Ba2Bi2O2S3 (20-1) (No. 12) (outermost layer S, subsurface Bi) was studied in r²SCAN+rVV10, where its surface energy γ equals 0.49 J/m².

Within r²SCAN with HSE06 band edges, Nd incorporated on the Ge sublattice in α-Ge$_{3}$N$_{4}$ (6c site (0.08, 0.51, 0)) is found to have a 300 K emission peak width (FWHM) for capture of a CBM electron by the 0 charge state of 0.53 eV.

Within HSE, the Pr_Pm defect in Cs3Pr2PmS6 (No. 12) (remark: 4f levels left out) is found to have a trap level Et − Ev (2+/0) of 0.15 eV and a trap depth Ec − Et (2+/0) of 2.85 eV.

Within r²SCAN with HSE06 band edges, In on Se's site in chalcopyrite CuInSe2 (I-42d) (in the growth that favours it most) is found to have a formation energy in the +1 charge state with the Fermi level at the valence band maximum of 1.38 eV and a formation energy in the 0 charge state with the Fermi level at the valence band maximum of 2.13 eV.

The H_O defect in rutile TiO2 was studied in DD-RSH-CAM (remark: further charges may be stable), where its FWHM at 300 K of the luminescence from hole capture by a centre of charge 0 equals 0.76 eV.

Within r²SCAN+rVV10, a neutral Zn vacancy in Hg4ZnTe5 (R3m) (Zn-rich) is found to have a formation energy before geometry optimization of 2.29 eV.

The H_i defect in wurtzite BeO was studied in HSE, where its trap level Et − Ev (+/-) equals 5.28 eV and its trap depth Ec − Et (+/-) equals 4.29 eV.

Within r²SCAN+rVV10 with HSE06 band edges, P on S's site in 3R-MoS2 (R3m) (site 3a at 0 0 0.42) is found to have a trap level Et − Ev (0/-) of 0.08 eV and a trap depth Ec − Et (0/-) of 1.34 eV.